Simulation summary

r²SCAN+rVV10 gives Ca2HgO2Cl2 in C2/m a largest Brillouin scattering figure of merit n⁷p²/ρv of 201 10⁻⁹ m² s/kg, a pressure coefficient of the mean refractive index of 9.89 10⁻³ per GPa, a maximum stress-optic constant C of 24.69 per TPa and a highest AO figure of merit for longitudinal acoustic waves of 8.41 10⁻¹⁵ s³/kg.

r²SCAN+rVV10 predicts that Sr2H2IBr in P4/nmm has a largest Brillouin scattering figure of merit n⁷p²/ρv of 417.4 10⁻⁹ m² s/kg, a pressure coefficient of the mean refractive index of 34.07 10⁻³ per GPa, a maximum stress-optic constant C of 18.17 per TPa and a highest AO figure of merit for longitudinal acoustic waves of 83.1 10⁻¹⁵ s³/kg.